Simulation summary

formula, symmetry, functional, "ΔEg (smallest vertical gap minus band gap, HSE06 with SOC) [eV]", SOC-induced band gap narrowing (HSE06) [eV]
CaGeTe2, Pm, HSE06 with spin-orbit coupling, 0.06, 0.19
Ag2PdO2, Immm, HSE06 with spin-orbit coupling, 1.15, 0.02
BaCaPb, Pnma, HSE06 with spin-orbit coupling, 0.06, 0.22